Calculated properties

At the rev-vdW-DF2 level, HCO adsorbed on Mo(321) precovered with 7.2 Cl per nm² (1.11 nm² cell) shows a minimum bond length from adsorbed-species carbon to surface molybdenum of 2.13 Å, a minimum bond length from adsorbed-species oxygen to surface molybdenum of 2.09 Å, a C-H bond length of the adsorbed species of 1.10 Å and a C-O bond length of the adsorbed species of 1.42 Å.